## MgPt2In3 (space group R3m), Pd replacing Pt (next to 5 In and 3 Mg), 1 of 8 replaced
DFT (PBE) results
lattice constant a: 4.549 Å
lattice constant c: 22.24 Å
mean distance from the doped site to its 8 nearest neighbours: 2.779 Å
change in volume per atom: 0.049 %

## TiPdSi2 (space group P2_1/m), (010) slab, 3.5 Å thick film
DFT (r2SCAN) results
mean distance to the nearest neighbour: 2.437 Å
distance between the film's outermost nuclei: 2.146 Å
shortest distance between two atoms: 2.308 Å